DFT results

Ta5Ru3 (#123), (110)-oriented surface, 9.0 Å film / HSE06 / theoretical electronic band gap 0.00 eV
W3Mo3Al2 (#25) / HSEsol / theoretical electronic band gap 0.00 eV
Nb5W2 (I4/mmm) / HISS / theoretical electronic band gap 0.00 eV
Zr4GaSnC2 (#187), (11-20)-oriented surface, 6.6 Å film / HSE06 / theoretical electronic band gap 0.00 eV
YPdZn (#189) / HSE06 / theoretical electronic band gap 0.00 eV
W2OsTe4 (#2) / HSE06 / theoretical electronic band gap 0.81 eV
In4P3Sb (#160), (11-20)-oriented surface, 6.4 Å film / HSE06 / theoretical electronic band gap 1.08 eV
Sr2ZnPAs (#36) / PBEsol / theoretical electronic band gap 0.53 eV